When a free-standing (001) film of 6 cation layers cut from polar orthorhombic (Pca21) HfO2 (polar axis c, 1×2 cell, with 2 × (OH⁻ added on the positive face and H⁺ added on the negative face), doped with 1 Mg for Hf and 1 O vacancy per 52 Å² cell, dopants in the outermost cation layer at the polarization's negative face) is calculated with r2SCAN+rVV10 (remark: not checked against measurements), the mean effective coordination number (ECoN) of Mg is 4.7, the average nearest-neighbor bond length of Mg is 2.048 angstrom, the mean net atomic charge of Mg from Bader analysis is 1.70 e, the minimum distance between Mg and the oxygen vacancy is 2.32 angstrom and the mean change of the bond vectors well away from the dopants is 0.01 angstrom.